According to r²SCAN+rVV10, trigonal ZrTe2(0001) on hexagonal Ni3N(0001) has a work of separation of 1.54 J/m^2, a shortest interatomic distance across the interface of 2.41 Å and a work function difference (ZrTe2 minus Ni3N) of -0.29 eV.
At the r²SCAN+rVV10 level, cubic CsBr(110) on rhombohedral ZnTiO3(10-14) shows a work of separation of 0.49 J/m^2, a shortest interatomic distance across the interface of 2.58 Å and an interface dipole (ID) of -1.52 eV.
According to r²SCAN+rVV10, cubic ZnSe(110) on orthorhombic ScAlO3(100) has a work of separation of 0.55 J/m^2, a shortest interatomic distance across the interface of 1.98 Å and an interface dipole (ID) of 0.81 eV.
According to r²SCAN+rVV10, MoSi2-type OsAl2(001) on cubic ZnS(110) has a work of separation of 1.22 J/m^2, a shortest interatomic distance across the interface of 2.29 Å and an interface dipole (ID) of -1.46 eV.
According to r²SCAN+rVV10, orthorhombic Co2Si(100) on orthorhombic TaVO5(100) (remark: this method failed a lab check: work of separation) has a work of separation of 1.18 J/m^2.
At the r²SCAN+rVV10 level, PuBr3-type DyCl3(010) on tetragonal PbTiO3(100) shows a work of separation of 0.36 J/m^2, a shortest interatomic distance across the interface of 3.03 Å and an interface dipole (ID) of -0.41 eV.
According to r²SCAN+rVV10, Cu(111) on top of B2O3(01−11) (remark: this method failed a lab check: a work of adhesion's change between two substrates) has a work of separation of 0.37 J/m^2, a work of adhesion (lesser of the work of separation and twice the metal surface energy) of 0.37 J/m^2 and a Young contact angle θY of 143 degrees.
According to r²SCAN+rVV10, F-43m GaP(100) on P42/nmc Zn3P2(001) has a work of separation of 1.48 J/m^2, a shortest interatomic distance across the interface of 2.22 Å and an interface dipole (ID) of 1.28 eV.
At the r²SCAN+rVV10 level, AgMg(110) on B-ended VB2(0001) (aluminium diboride structure) shows a work of separation of 2.72 J/m^2, a work of adhesion (lesser of the work of separation and twice the metal surface energy) of 2.18 J/m^2, a Young contact angle θY of 0 degrees and an interfacial separation of 2.13 Å.
At the r²SCAN+rVV10 level, I4/mmm Cs2HgO2(001) on I4/mmm Ba4Sb2O(001) shows a work of separation of 0.34 J/m^2, a shortest interatomic distance across the interface of 2.47 Å and an interface dipole (ID) of -2.16 eV.
At the r²SCAN+rVV10 level, orthorhombic Ru5Si3(110) on L21 Co2MnAl(110) shows a work of separation of 4.97 J/m^2, a shortest interatomic distance across the interface of 2.30 Å and a work function difference (Ru5Si3 minus Co2MnAl) of 0.01 eV.
At the r²SCAN+rVV10 level, P-3m1 Ta2C(0001) on Imma MgB7(001) (remark: this method failed a lab check: work of separation) shows a work of separation of 3.88 J/m^2.